Simulation summary

Within G0W0@r2SCAN, before the exciton, ZnIn2SnO6 (Ibca) is found to have a calculated G₀W₀ quasiparticle gap (excitonic effects neglected) of 2.98 eV.